DFT results

compound & symmetry & case & theory & remark & result \\
\hline
anatase titanium dioxide & I4$_{1}$/amd, no. 141 & cobalt dopant on a titanium site, net spin moment: 4 μB for charge -1, 3 μB for charge -2 & r2SCAN & this method missed its lab check & (-/2-) CTL above the VBM 1.85 eV; (-/2-) CTL below the CBM 0.67 eV \\
solid Cr(tBu-dad)2 & - & molecular crystal, space group P-1, 4 formula units per primitive cell & r²SCAN-D4//rev-vdW-DF2 & the same calculation in rev-vdW-DF2 missed its lab check on differences between like compounds & E$_{sub}$ (no ZPE or thermal corrections) 113.5 kJ mol⁻¹; estimated sublimation enthalpy ΔH$_{sub}$ at 298 K (static ΔE$_{sub}$ − 2RT) 108.5 kJ mol⁻¹; ΔE$_{disp}$ (D4 part of the static sublimation energy) 83.0 kJ mol⁻¹ \\
cubic cobalt monosilicide & P2$_{1}$3, no. 198 & P on Si's site near Si on Co's site & PBEsol + defect scattering theory & not checked against measurements; only the initial slope, as a whole at.% may add far less; another form has nearly the same energy; may not be converged with the cell's size & specific residual resistivity (dilute limit) 3260 μΩ cm per at.% \\
bare Ge(100), with buckled dimers (p(2×2)) & - & band of the symmetric C-H stretch of CH3 bonded to N (the lower in wavenumber of 2 such; one mode per cell) at the reacting site after the step Hf(NEtMe)4 → Hf(NEtMe)3* + NEtMe*, 1.3 nm² cell & PBEsol & not checked against measurements; another conformer than in r2SCAN+rVV10; the product may have lower forms & out-of-plane IR intensity per cell 40 km/mol \\